First-principles data

Q: What does HSE06 give for the Si_Al–Si_Al center in α-Al₂O₃ (charge +1, spin 1/2, about C1 symmetry, nucleus: O with 1 Si at 1.70 Å and 2 Al at 1.85 to 1.96 Å, 2.45 Å from the atom with the most spin) (remark: this charge is never the stable one; the sign means little, as η is near 1)?
A: The nuclear quadrupole coupling constant of ¹⁷O is 4.17 MHz and the EFG asymmetry parameter η is 0.94.

Q: What does r2SCAN on HSE06 geometries give for the Si_Hf–Si_Hf center in HfSiO₄ [I4₁/amd] (charge -1, spin 1/2, about C1 symmetry, nucleus: O with 2 Si at 1.64 to 2.07 Å and 1 Hf at 2.18 Å, 2.07 Å from the atom with the most spin) (remark: this charge is never the stable one)?
A: The nuclear quadrupole coupling constant of ¹⁷O is 3.76 MHz and the local spin population from Voronoi analysis is 0.068 electrons.

Q: What does r2SCAN on HSE06 geometries give for the Ga_Mg–Sc_Mg center in MgO (charge -1, spin 1/2, about C2v symmetry, nucleus: O with 5 Mg at 2.07 to 2.12 Å and 1 Sc at 2.32 Å, 2.32 Å from the atom with the most spin, mean of 2 alike)?
A: The nuclear quadrupole coupling constant of ¹⁷O is 0.36 MHz and the local spin population from Voronoi analysis is 0.009 electrons.

Q: What does r2SCAN on HSE06 geometries give for the La_Zr–Sr_Hf center in ordered Hf₀.₅Zr₀.₅O₂ [Pc] (polar orthorhombic phase, Hf and Zr in alternate (001) planes, charge 0, spin 1/2, about C1 symmetry, nucleus: O with 1 Zr at 2.03 Å, 1 Hf at 2.07 Å, 1 O at 2.26 Å and 1 La at 2.59 Å, 2.26 Å from the atom with the most spin) (remark: the defect's images may have set the spin's place)?
A: The nuclear quadrupole coupling constant of ¹⁷O is -6.75 MHz and the local spin population from Voronoi analysis is 0.416 electrons.

Q: What does r2SCAN on HSE06 geometries give for the In_Hf–Liᵢ center in monoclinic HfO₂ [P2₁/c] (charge -1, spin 1/2, about C1 symmetry, nucleus: O with 4 Hf at 2.14 to 2.24 Å, 3.84 Å from the atom with the most spin) (remark: this charge is never the stable one)?
A: The nuclear quadrupole coupling constant of ¹⁷O is -0.69 MHz and the local spin population from Voronoi analysis is 0.040 electrons.

Q: What does r2SCAN on HSE06 geometries give for Mg on Si's site next to interstitial Li in α-quartz SiO2 [P3221] (charge +1, spin 1, about C2 symmetry, nucleus: O with 2 Si at 1.60 to 1.63 Å, 2.5 Å from the atom with the most spin, mean of 2 alike) (remark: the ground state is unsure)?
A: The nuclear quadrupole coupling constant of ¹⁷O is -4.29 MHz and the local spin population from Voronoi analysis is 0.083 electrons.

Q: What does r2SCAN on HSE06 geometries give for Ge on Zr's site next to Sr on Zr's site in monoclinic ZrO2 [P21/c] (charge -1, spin 1/2, about C1 symmetry, nucleus: O with 3 Zr at 2.06 to 2.14 Å, 2.71 Å from the atom with the most spin) (remark: this charge is never the stable one)?
A: The nuclear quadrupole coupling constant of ¹⁷O is -0.43 MHz and the local spin population from Voronoi analysis is 0.022 electrons.

Q: What does r2SCAN on HSE06 geometries give for the Sn_Ga–V_Ga center in beta-Ga₂O₃ (charge -1, spin 1/2, on the Ga site with 4 O at a mean 1.84 Å and the Ga site with 4 O at a mean 1.84 Å, about Cs symmetry, nucleus: O with 3 Ga at 1.86 to 2.04 Å, 2.73 Å from the atom with the most spin, mean of 2 alike) (remark: this charge is never the stable one)?
A: The nuclear quadrupole coupling constant of ¹⁷O is -2.35 MHz and the local spin population from Voronoi analysis is 0.035 electrons.

Task: estimate the r2SCAN on HSE06 geometries result for Co_Y in C-type Y₂O₃ (charge -2, spin 1, on the Y site with 6 O at a mean 2.28 Å, about C1 symmetry, nucleus: O with 1 Co at 2.01 Å and 3 Y at 2.23 to 2.30 Å, 2.01 Å from the atom with the most spin).
Answer: nuclear quadrupole coupling constant of ¹⁷O -2.00 MHz and local spin population from Voronoi analysis 0.020 electrons

Task: estimate the r2SCAN on HSE06 geometries result for C on O's site next to interstitial H in bixbyite In2O3 [Ia-3] (charge 0, spin 1/2, about C1 symmetry, nucleus: O with 4 In at 2.15 to 2.24 Å, 2.94 Å from the atom with the most spin) (remark: this charge is never the stable one).
Answer: nuclear quadrupole coupling constant of ¹⁷O -1.18 MHz and local spin population from Voronoi analysis 0.090 electrons

Task: estimate the r2SCAN on HSE06 geometries result for W_In in InGaZnO₄ [P2/m] (Ga and Zn ordered in rows, charge +1, spin 1, on the In site with 6 O at a mean 2.19 Å, about C2h symmetry, nucleus: O with 1 Ga at 1.95 Å and 3 In at 2.20 to 2.24 Å, 3.99 Å from the atom with the most spin, mean of 2 alike) (remark: sensitive to the k-mesh).
Answer: nuclear quadrupole coupling constant of ¹⁷O -1.60 MHz and local spin population from Voronoi analysis 0.011 electrons